Simulation summary

According to r²SCAN, the (100) surface of BeS [P42/mnm] (ending in Be over S) has a surface energy of 0.43 J/m². At the HSE06 level, a C$_\text{N}$ center in Sr$_{7}$GeN$_{6}$ [Pbcn, No. 60] (crystallographic site 8d, x/a = 0.04, y/b = 0.4, z/c = 0.36) shows a transition level above valence band (+1/0) of 0.65 eV, a transition level below conduction band (+1/0) of 1.51 eV, a transition level above valence band (0/-1) of 1.40 eV and a transition level below conduction band (0/-1) of 0.75 eV. According to HSE06, the (11-1) surface of ZrMo2O8 [C2/c] (ending in 2 O over O, from the bulk band edges) has an electron affinity of 4.99 eV. At the r²SCAN with HSE06 band edges level, a H$_\text{i}$ center in lanthanum zirconium oxide (La$_{2}$Zr$_{2}$O$_{7}$) [Fd$\bar{3}$m, No. 227] (remark: further charges may be stable) shows a transition level above valence band (+1/-1) of 3.29 eV and a transition level below conduction band (+1/-1) of 2.32 eV. At the r²SCAN+rVV10 level, the (001) surface of BaIn2Se4 [Fddd] (ending in half a plane of Ba over Se, In2Se2, Se, Ba and Se, from the bulk band edges) shows an electron affinity of 2.31 eV. According to r²SCAN, the (In$_\text{Sn}$ + Zn$_\text{Sn}$) complex in rutile SnO$_{2}$ has a transition level above valence band (-2/-3) of 1.19 eV. According to r²SCAN+rVV10, the (001) surface of BaSe3 [P-421m] (ending in 2 Se over Se, from the bulk band edges) has an ionization potential of 6.13 eV. According to r²SCAN with HSE06 band edges, a Zn$_\text{Sc}$ center in ZnSc$_{2}$S$_{4}$ thiospinel (at the chemical potential limit most favorable to the defect) has a formation energy with Fermi level at valence band top (charge +1) of 1.83 eV, a formation energy with Fermi level at valence band top (charge 0) of 1.93 eV and a formation energy with Fermi level at valence band top (charge -1) of 2.17 eV. At the r²SCAN level, a (001)-oriented surface of trirutile Li$_{2}$TiF$_{6}$ (LiF$_{2}$ termination above TiF$_{2}$, from the bulk band edges) shows an ionization potential of 8.77 eV. At the HSE06 level, C$_{12}$H$_{10}$Li$_{2}$N$_{4}$O$_{10}$ [P2$_{1}$/m, No. 11] shows a theoretical layer band gap of 4.12 eV. According to r²SCAN, dilute-limit Sn incorporation in manganese gold antimonide (MnAuSb) [F$\bar{4}$3m, No. 216] (remark: it replaces Sb) has a heat of solution at saturation of -0.26 eV and a change of volume of -1.7 Å³ per solute atom. According to r²SCAN with HSE06 band edges, a S$_\text{P}$ center in sodium phosphide (NaP) [P2$_{1}$2$_{1}$2$_{1}$, No. 19] (Wyckoff position 4a at (0.15, 0.18, 0.12), chemical potentials most favourable to the defect) has a formation energy with Fermi level at valence band top (charge +1) of 1.31 eV, a formation energy with Fermi level at valence band top (charge 0) of 1.95 eV and a formation energy with Fermi level at valence band top (charge -1) of 2.97 eV. At the HSE06 level, a random solid solution of La$_{0.25}$Y$_{0.75}$NbO$_{4}$ [C2/c, No. 15] shows a theoretical band gap with spin-orbit coupling of 5.26 eV, a theoretical least direct gap of 5.37 eV and a theoretical gap bowing of 0.10 eV. At the r²SCAN level, the (111) surface of Ti2GeSi [Amm2] (ending in Si over Ti and, on the other side, ending in Ge over Ti) shows a mean surface energy of 1.33 J/m² and a mean tensile surface stress averaged over directions of 2.4 N/m. At the r²SCAN level, a random solid solution of Ga$_{0.938}$Fe$_{0.062}$As [F$\bar{4}$3m, No. 216] shows a mean sizes of spin moments in atomic spheres (Fe) of 3.43 μB. At the r²SCAN level, W on Zr's site in monoclinic ZrO2 [P21/c] shows a transition level above valence band (+2/+1) of 2.38 eV, a transition level above valence band (+1/0) of 2.88 eV and a transition level above valence band (0/-1) of 4.15 eV.